Simulation summary

Within ωB97M-V/SMD//B3LYP-D4, TS3 of the aqueous Si(OH)3-NHSi(OH)3 + H3PO4 reaction (Si–N cleavage, cluster model of SiN_x) (3 further explicit waters, etchant at 1 mol/L, associative path; at this point: Si-N breaks and H transfer) is found to have a Wiberg bond order (WBO) of the silicon–nitrogen bond to the leaving group of 0.40, an intrinsic atomic orbital (IAO) charge on the Si center of 1.88 e and an IAO partial charge of the leaving nitrogen atom of -0.97 e.
Within r2SCAN + harmonic transition-state theory, diffusion of interstitial Cl in WC (space group P-6m2) (resting configuration: Cl substituting for C, displaced C atom pushed off its site, maximum-diffusivity direction, near-isotropic, P_HCl = P_H2 = 1 bar, dilute solution assumed, no compound formed) (remark: not checked against measurements; the small cell strains the interstitial, raising its energy; the small cell strains the saddle, raising its energy; a lower path may have been missed) is found to have a log10 permeability in atoms/(m·s) at 100 °C of -178.1, a log10 permeability in atoms/(m·s) at 400 °C of -91.0 and a log10 permeability in atoms/(m·s) at 800 °C of -50.5.
An I atom (in I3Ti; bonded to Ti, and to 2 Zr of the surface) of reacted TiI4 (split into I3Ti (on O and Zr) and I (on Zr)) on bare m-ZrO2(-111) surface (areal coverage of 0.75 per square nanometer) was studied in PBEsol ΔSCF on r2SCAN+rVV10 geometries (remark: its lab check passed, but had no case like this; other products may be lower), where its I 3d5/2 binding energy (referenced to the vacuum level of the adsorbate-free surface, calibrated to one measured line) equals 624.60 eV.
A substitutional La impurity at the Sn site (La_Sn) in SnZn2O4 (space group P4122) was studied in DFT-HSE06 (remark: the carriers may be the host's own; a charge may not be stable; not checked against measurements), where its highest thermodynamically stable charge state equals 1 e.